| Crystal | Case | Functional | Remark | Result |
|---|---|---|---|---|
| non-crystalline SiCN hydrogenated to 39 at.% H (cell formula Si36N22C28H54) | one HCl molecule, at rest in the deepest energy well of a single cell, centered 2.7 Å from the closest atom of the undisturbed matrix, with a closest contact of 1.66 Å between H and N | r²SCAN+rVV10 | the glass is a bond-switching model; for the intact gas, which may also react with the glass | harmonic wavenumber of the guest with the glass held still (highest mode) 1760 cm-1; harmonic wavenumber of the guest with the glass held still (2nd highest mode) 840 cm-1; harmonic wavenumber of the guest with the glass held still (3rd highest mode) 830 cm-1; harmonic wavenumber of the guest with the glass held still (4th highest mode) 140 cm-1; harmonic wavenumber of the guest with the glass held still (5th highest mode) 100 cm-1; harmonic wavenumber of the guest with the glass held still (6th highest mode) 80 cm-1 |
| porous organosilicate glass (SiCOH) with two methyl groups to three Si (modelled as Si27C18O45H54) | one HF molecule, at one cell's bottleneck, centred 2.26 Å from the nearest atom of the undisturbed glass, closest contact H to H 2.10 Å, at the transition state | r²SCAN+rVV10 | the glass is a bond-switching model; one of the path's saddles is unconfirmed, so the barrier may be too low; a lower path may be missing | harmonic wavenumber of the guest with the glass held still (highest mode) 3960 cm-1; harmonic wavenumber of the guest with the glass held still (2nd highest mode) 320 cm-1; harmonic wavenumber of the guest with the glass held still (3rd highest mode) 130 cm-1; harmonic wavenumber of the guest with the glass held still (4th highest mode) 100 cm-1; harmonic wavenumber of the guest with the glass held still (5th highest mode) 50 cm-1 |
| densified non-crystalline SiO2 | one CH4 molecule, transition state at a single cell's bottleneck: centre to nearest atom of the empty glass 2.04 Å, ring composition 10 Si and 10 O, shortest guest–glass separation H···O 2.18 Å | r²SCAN+rVV10 | the glass is a bond-switching model | harmonic wavenumber of the guest with the glass held still (highest mode) 3350 cm-1; harmonic wavenumber of the guest with the glass held still (2nd highest mode) 3240 cm-1; harmonic wavenumber of the guest with the glass held still (3rd highest mode) 3220 cm-1; harmonic wavenumber of the guest with the glass held still (4th highest mode) 3100 cm-1; harmonic wavenumber of the guest with the glass held still (5th highest mode) 1580 cm-1; harmonic wavenumber of the guest with the glass held still (6th highest mode) 1540 cm-1 |
| amorphous phosphosilicate with a 1:8 phosphorus-to-silicon atom ratio (represented by Si32P4O74) | one CO2 molecule, transition state at a single cell's bottleneck: centre to nearest atom of the empty glass 2.03 Å, ring composition 12 Si and 12 O, shortest guest–glass separation C···O 2.42 Å | r²SCAN+rVV10 | the glass is a bond-switching model | harmonic wavenumber of the guest with the glass held still (highest mode) 2410 cm-1; harmonic wavenumber of the guest with the glass held still (2nd highest mode) 1350 cm-1; harmonic wavenumber of the guest with the glass held still (3rd highest mode) 640 cm-1; harmonic wavenumber of the guest with the glass held still (4th highest mode) 610 cm-1; harmonic wavenumber of the guest with the glass held still (5th highest mode) 260 cm-1; harmonic wavenumber of the guest with the glass held still (6th highest mode) 190 cm-1 |